Calculated properties

Q: What does RPBE give for the C_N defect (4-fold site) in magnesium silicon nitride (R3m) (7.14% C)?
A: The total spin magnetic moment of the cell is 1 μB and the largest local spin magnetic moment μ_spin is 0.480 μB.

Task: estimate the GGA-PBEsol result for the Se_N defect in aluminum nitride (F4̄3m) (1 in 16) (remark: doubtful).
Answer: total spin magnetic moment of the cell 0.341 μB and largest local spin magnetic moment μ_spin 0.003 μB

Q: What does r²SCAN give for the Hᵢ⁰ defect in SnMg₄Si₃N₈ (P4̄) (32-atom cell)?
A: The total spin magnetic moment of the cell is 1 μB and the largest local spin magnetic moment μ_spin is 0.252 μB.

Q: What does vdW-DF-cx give for the Ag_Zn defect in magnesium zinc oxide MgZnO₂ (P3m1) (1 in 9)?
A: The total spin magnetic moment of the cell is 1 μB and the largest local spin magnetic moment μ_spin is 0.272 μB.

Q: What does GGA-PBE give for the Br_Sr⁰ defect in strontium bromide (Pnma) (24-atom cell)?
A: The total spin magnetic moment of the cell is 1 μB and the largest local spin magnetic moment μ_spin is 0.241 μB.

Q: What does PW91 give for the Hf_In defect (site 1 of 2) in indium gallium phosphide InGaP₂ (Cm) (16.7% Hf) (remark: doubtful)?
A: The total spin magnetic moment of the cell is 0.447 μB and the largest local spin magnetic moment μ_spin is 0.164 μB.

Task: estimate the r²SCAN result for the V_C⁰ defect (next to 3 Ge and 1 Si) in GeSiC₂ (R3m) (28-atom cell).
Answer: total spin magnetic moment of the cell 2 μB and largest local spin magnetic moment μ_spin 0.200 μB

Task: estimate the r²SCAN result for the C_N defect (site 1 of 2) in Li₄H₃ZnN₃ (Imm2) (16.7% C).
Answer: total spin magnetic moment of the cell 1 μB and largest local spin magnetic moment μ_spin 0.150 μB

Q: What does GGA-PBE give for the N_O defect in zirconia (Ccce) (under -3.6% of biaxial strain in the (110) plane, 1 in 16)?
A: The total spin magnetic moment of the cell is 1 μB.

Q: What does GGA-PBEsol give for Be8SbTe7 (Fmm2) (close pair) (remark: doubtful)?
A: The total spin magnetic moment of the cell is 0.147 μB, the largest local spin magnetic moment μ_spin is 0.019 μB and the pair interaction energy E_int (negative values indicate attraction) is -0.067 eV.

Task: estimate the GGA-PBEsol result for a neutral As vacancy in CaMg2As2 (P-3m1) (30-atom cell) (remark: doubtful).
Answer: total spin magnetic moment of the cell 0.333 μB and largest local spin magnetic moment μ_spin 0.010 μB

Task: estimate the GGA-PBE result for the B_Si defect in SnHf₂SiO₈ (I4̄m2) (1 in 4) (remark: doubtful: the moment doesn't fit the electron count, so bands are partly filled on this k-mesh).
Answer: total spin magnetic moment of the cell 0.557 μB and largest local spin magnetic moment μ_spin 0.091 μB

Task: estimate the rev-vdW-DF2 result for a neutral I interstitial in NiBrI (R3m) (24-atom cell) (remark: doubtful: the moment doesn't fit the electron count, so bands are partly filled on this k-mesh).
Answer: total spin magnetic moment of the cell 2.076 μB and largest local spin magnetic moment μ_spin 1.197 μB

Task: estimate the r²SCAN result for a neutral Cd vacancy in wurtzite CdSe (P63mc) (36-atom cell) (remark: doubtful: the moment doesn't fit the electron count, so bands are partly filled on this k-mesh).
Answer: total spin magnetic moment of the cell 1.248 μB and largest local spin magnetic moment μ_spin 0.163 μB

Q: What does GGA-PBEsol give for the V_Al⁰ defect in scandium aluminum nitride ScAlN₂ (R3̄m) (28-atom cell) (remark: doubtful)?
A: The total spin magnetic moment of the cell is 0.183 μB and the largest local spin magnetic moment μ_spin is 0.021 μB.

Q: What does RPBE give for the La_Ta defect in tantalum nickel sulfide (Cmcm) (25% La) (remark: doubtful)?
A: The total spin magnetic moment of the cell is 0.207 μB and the largest local spin magnetic moment μ_spin is 0.077 μB.

Task: estimate the LDA result for the S_Br defect in cubic antiperovskite trisodium oxybromide (25% S).
Answer: total spin magnetic moment of the cell 1 μB and largest local spin magnetic moment μ_spin 0.183 μB

Q: What does RPBE give for the V_O⁰ defect in a sheet of H₂MnO₂ (35-atom cell) (remark: not the ground state)?
A: The total spin magnetic moment of the cell is 35 μB and the largest local spin magnetic moment μ_spin is 4.647 μB.

Q: What does PW91 give for a neutral Si vacancy (site 1 of 4) in SnSi4C5 (P3m1) (30-atom cell) (remark: doubtful: the moment doesn't fit the electron count, so bands are partly filled on this k-mesh)?
A: The total spin magnetic moment of the cell is 1.129 μB and the largest local spin magnetic moment μ_spin is 0.248 μB.

Q: What does B3LYP give for Si substituting for Ga in GaAlPAs (R3m) (1 in 7) (remark: doubtful)?
A: The total spin magnetic moment of the cell is 1 μB.

Q: What does GGA-PBE give for As substituting for O in cubic BaZrO3 (Pm-3m) (8.33% As)?
A: The total spin magnetic moment of the cell is 1 μB and the largest local spin magnetic moment μ_spin is 0.346 μB.

Task: estimate the PBE+U result for the Ta_Zr defect in hafnium zirconium titanium oxide Hf₂ZrTiO₈ (P4̄2m) (1 in 4).
Answer: total spin magnetic moment of the cell 1 μB and largest local spin magnetic moment μ_spin 0.511 μB

Task: estimate the GGA-PBEsol result for the P_O defect in argutite (germanium dioxide) (1 in 16).
Answer: total spin magnetic moment of the cell 0.999 μB and largest local spin magnetic moment μ_spin 0.392 μB

Task: estimate the r²SCAN result for the V_Si⁰ defect in MnSiO₄ (Cmmm) (36-atom cell) (remark: doubtful: the moment doesn't fit the electron count, so bands are partly filled on this k-mesh).
Answer: total spin magnetic moment of the cell 0.519 μB and largest local spin magnetic moment μ_spin 2.697 μB

Q: What does GGA-PBE give for Br substituting for S in a sheet of GaS (1 in 18) (remark: doubtful: the moment doesn't fit the electron count, so bands are partly filled on this k-mesh)?
A: The total spin magnetic moment of the cell is 0.556 μB and the largest local spin magnetic moment μ_spin is 0.086 μB.

Task: estimate the LDA result for the V_Al⁰ defect (site 2 of 2) in indium aluminum arsenide InAl₃As₄ (P4̄m2) (32-atom cell) (remark: doubtful).
Answer: total spin magnetic moment of the cell 0.002 μB and largest local spin magnetic moment μ_spin 0.000 μB

Task: estimate the LAK result for the V_O⁰ defect in ceria (CeO₂) (Fm3̄m) (24-atom cell).
Answer: total spin magnetic moment of the cell 2 μB and largest local spin magnetic moment μ_spin 0.301 μB

Task: estimate the GGA-PBEsol result for the Al_Sb⁰ defect (site 2 of 2) in Ga₂Al₂AsPSb₂ (Pm) (32-atom cell) (remark: doubtful).
Answer: total spin magnetic moment of the cell 0.261 μB and largest local spin magnetic moment μ_spin 0.060 μB

Q: What does r²SCAN give for the Cu_Cd defect in Zn₅CdSTe₅ (P3m1) (1 in 4) (remark: doubtful: the moment doesn't fit the electron count, so bands are partly filled on this k-mesh)?
A: The total spin magnetic moment of the cell is 0.556 μB and the largest local spin magnetic moment μ_spin is 0.111 μB.

Task: estimate the r²SCAN+rVV10 result for the Cr_Ge defect in GeSiO₄ (P2₁/c) (1 in 8).
Answer: total spin magnetic moment of the cell 2 μB and largest local spin magnetic moment μ_spin 1.724 μB

Q: What does PBE+D3(BJ) give for a neutral Ga-on-P antisite in zinc-blende GaP (F-43m) (32-atom cell) (remark: doubtful: the moment doesn't fit the electron count, so bands are partly filled on this k-mesh)?
A: The total spin magnetic moment of the cell is 0.878 μB and the largest local spin magnetic moment μ_spin is 0.105 μB.

Q: What does PBE+D3 give for the Ga_Se⁰ defect (site 3 of 3) in a sheet of Ga₈Se₇S (32-atom cell) (remark: doubtful)?
A: The total spin magnetic moment of the cell is 0.328 μB and the largest local spin magnetic moment μ_spin is 0.090 μB.